Calculations on an H atom (neighbours In at 1.93 Å (which has 5 O), In at 2.04 Å (5 O); nearest O at 2.60 and 2.78 Å) at interstitial H (charge -1; as H on metal; nearest metals In at 1.9 Å, In at 2.0 Å, In at 3.6 Å, In at 3.7 Å and In at 3.7 Å) in InGaZnO4 (amorphous, low density, 5.53 g/cm³) with HSE06 on r2SCAN geometries (remark: such values missed their lab check, which had only other elements; a learned potential made the glass; usually not the lowest form at this charge; the sign means little, as η is near 1) yield a nuclear quadrupole coupling constant C_Q of ²H of -0.030 MHz and a η_Q of 0.99.